crystal  space group  method  remark  ionic Pockels tensor component r42^ion [pm/V]  ionic Pockels tensor component r33^ion [pm/V]  ionic Pockels tensor component r23^ion [pm/V]  ionic Pockels tensor component r13^ion [pm/V]  ionic Pockels tensor component r51^ion [pm/V]
orthorhombic Bi1 N1 O4  Aem2, #39  r2SCAN and r2SCAN+rVV10  signs depend on the cell's orientation  11.7  11.1  7.44  -1.84  0.59